monoclinic TiNb2Ta2C5 (Cm) by PBE => formation energy -0.72 eV atom⁻¹
trigonal CuNiPt (P3m1) by MACE-MPA-0 (machine-learned potential) => formation energy -0.03 eV atom⁻¹
monoclinic GaAlIn2Sc2N6 (Pm) by PW91 (remark: doubtful: it includes the strain energy of another functional's geometry) => formation energy -0.70 eV atom⁻¹
orthorhombic MoWGeSi3 (Amm2) by PET-MAD-S 1.6 (machine-learned potential) => formation energy -0.27 eV atom⁻¹
tetragonal NiIrMn6 (P4/mmm) by LDA => formation energy -0.06 eV atom⁻¹
rhombohedral SnInAu4 (R3) by PET-OMat-S (machine-learned potential) => formation energy -0.12 eV atom⁻¹
monoclinic ordered Hf0.5Zr0.5N (C2/m) by PET-OMAD-S (machine-learned potential) => formation energy -1.60 eV atom⁻¹
WTiV2O8 (Cmmm) by LDA => formation energy -2.82 eV atom⁻¹
cubic TiZrBa2O6 (Fm-3m) by RPBE (remark: doubtful: it includes the strain energy of another functional's geometry) => formation energy -2.98 eV atom⁻¹
trigonal Al3B3N5As (P3m1) by PET-OMat-S (machine-learned potential) (remark: doubtful: it includes the strain energy of another functional's geometry) => formation energy -0.75 eV atom⁻¹
hexagonal ruthenium disulphide (P6_3/mmc) by MACE-MPA-0 (machine-learned potential) (remark: doubtful: it includes the strain energy of another functional's geometry) => formation energy -0.18 eV atom⁻¹ [experiment: RuS2 (Pa-3): formation enthalpy -49.2 kcal/mol (298 K)]
orthorhombic TiSnPb2O6 (Pmm2) by PBEsol => formation energy -1.91 eV atom⁻¹
orthorhombic PtIrSi2 (Pmc2_1) by LDA (remark: doubtful: it includes the strain energy of another functional's geometry) => formation energy -0.75 eV atom⁻¹
trigonal ordered PtS0.75Se1.25 (P3m1) by PBEsol (remark: doubtful: it includes the strain energy of another functional's geometry) => formation energy -0.39 eV atom⁻¹
tetragonal TaTiGe2 (P4/mmm) by PBEsol => formation energy -0.26 eV atom⁻¹
monoclinic ordered Ta0.5Nb0.5N (Cm) by PBEsol => formation energy -0.88 eV atom⁻¹
trigonal ReSTe (P-3m1) by LDA (remark: doubtful: it includes the strain energy of another functional's geometry) => formation energy -0.07 eV atom⁻¹
rhombohedral ScSbSe2Te (R3m) by LDA => formation energy -0.81 eV atom⁻¹
orthorhombic Al6NiCoRu (Imm2) by r²SCAN => formation energy -0.32 eV atom⁻¹
Zr2TiN3 (P21/m) by SevenNet-0 (machine-learned potential) => formation energy -1.70 eV atom⁻¹
Zn3HgSTe3 (P3m1) by PBEsol => formation energy -0.35 eV atom⁻¹
monoclinic SnGe4Si (P2_1) by SCAN (remark: doubtful: it includes the strain energy of another functional's geometry) => formation energy 0.05 eV atom⁻¹
TiCrB3 (Cmcm) by SevenNet-0 (machine-learned potential) => formation energy -0.68 eV atom⁻¹
cubic Y2RuLi (Fm-3m) by SevenNet-l3i5 (machine-learned potential) => formation energy -0.28 eV atom⁻¹